Simulation summary

With HSE12s, we obtain for titanium disulfide (P6_3mc, No. 186) an electron band mass of 0.69 m0. Experiment gives TiS2 (C6, P-3m1) an electron mass of 1.5 m_e (single crystal, 9e+20 carriers per cm³, 298 K, n-type, Ti-rich). With vdW-DF-C09, we obtain for ZnHgSSe (P3m1, No. 156) an electron band mass of 0.06 m0. With HSE06+D3(BJ), we obtain for Sn2H7N3O2 (P-1, No. 2) an electron band mass of 1.08 m0. With revTPSS, we obtain for Rb2CaSe2O8 (R-3m, No. 166) (keeping the Rb2PbSe2O8 lattice) an electron band mass of 0.51 m0. With r2SCAN+D3(BJ), we obtain for CIN (R3m, No. 160) (at 1 GPa) an electron band mass of 0.86 m0. With r2SCAN-L, we obtain for C6H16I2N2Pd (C2/c, No. 15) (at 4 GPa) an electron band mass of 1.08 m0. With LDA, we obtain for ZnIn4P4Se (R3m, No. 160) (biaxial ε∥ = +1.6%, (0001) plane) an electron band mass of 0.04 m0. Calculations on TiSn2S4Se2 (P-3m1, No. 164) with r2SCAN+D3(BJ) (remark: doubtful) yield an electron band mass of 0.52 m0. Calculations on C10H16N4O4 (P2_1/c, No. 14) (at 1 GPa) with rVV10 (remark: doubtful) yield an electron band mass of 7.53 m0. Calculations on PbZn3Se2Te2 (Pmm2, No. 25) with PBEsol yield an electron band mass of 0.25 m0. Calculations on CaPbTeO6 (P312, No. 149) with HSE06 yield an electron band mass of 0.41 m0. With AM05, we obtain for RbNaZnTe2 (C2/c, No. 15) an electron band mass of 0.19 m0. Calculations on MgTl2CdF6 (P4/mmm, No. 123) (at 6 GPa) with PBEsol yield an electron band mass of 0.44 m0. Calculations on Na2SrSe2 (P-3m1, No. 164) (biaxial ε∥ = -1%, (11-20) plane) with mTASK (remark: doubtful) yield an electron band mass of 0.67 m0. With r2SCAN, we obtain for Cu2CdSiS2Se2 (C2, No. 5) (shear strain of +1.5% between the [100] and [010] directions) an electron band mass of 0.16 m0. With PBEsol, we obtain for InGaAl2BP5 (Cm, No. 8) an electron band mass of 0.35 m0. With r2SCAN, we obtain for chalcostibite CuSbS2 (Pnma) (remark: doubtful) an electron band mass of 0.37 m0. Calculations on MgCdZn4Se6 (P3m1, No. 156) (-2.25% [1-100] uniaxial strain, lateral dimensions fixed) with r2SCAN yield an electron band mass of 0.14 m0. With PBEsol, we obtain for corundum-type In2O3 (R-3c) (+6.75% shear strain between [1-100] and [11-20]) an electron band mass of 0.15 m0. Measurements on unstrained In2O3 (cubic, Ia-3) find an electron mass of 0.3 m_e. With r2SCAN, we obtain for RbFeO6I (P312, No. 149) (remark: doubtful) an electron band mass of 5.13 m0. Calculations on GeSbSe (C2/m) with r2SCAN+D3(BJ) (remark: doubtful: the gap is so narrow that the bands may be inverted) yield an electron band mass of 0.44 m0. With HISS, we obtain for Fr2AsOF5 (I4mm, No. 107) (uniaxial strain ε = -0.8% along [110]) an electron band mass of 0.55 m0. With GLLB-SC, we obtain for alpha-cristobalite SiO2 (P41212) an electron band mass of 0.58 m0. In experiments on SiO2 (amorphous), the electron mass is 0.5 m_e (film, tunnelling effective mass, thermally grown thin oxide, Fowler-Nordheim tunnelling). Calculations on Cs2InBiI6 (R-3, No. 148) with PBEsol yield an electron band mass of 0.12 m0. With r2SCAN+D3(BJ)-ATM, we obtain for Ba3OS2 (P-3m1, No. 164) (P3m1 configuration, 17% heteroatomic pairs) an electron band mass of 0.46 m0. Calculations on InBiS (C2/m) with r2SCAN+D3(BJ) yield an electron band mass of 0.14 m0. With r2SCAN+D3(BJ), we obtain for C6H4Br2O2S (Pc, No. 7) (biaxial ε∥ = +1%, (001) plane) an electron band mass of 0.99 m0. With r2SCAN, we obtain for In3Ga4P6As (R3m) (+3% biaxial strain in the (0001) plane) an electron band mass of 0.10 m0. Calculations on wurtz-stannite MgCu2SiS4 (biaxial ε∥ = -0.75%, (100) plane) with LDA yield an electron band mass of 0.25 m0. With r2SCAN+D3(BJ), we obtain for C2N2O6S2 (C2/c, No. 15) (at 6 GPa) an electron band mass of 2.74 m0. With r2SCAN, we obtain for methane (I-43m, No. 217) (at 1 GPa) an electron band mass of 0.61 m0. Calculations on monoclinic scandium oxyfluoride (P2_1/c, No. 14) (+2% equibiaxial strain in (001), other strain components zero) with PBEsol yield an electron band mass of 2.54 m0.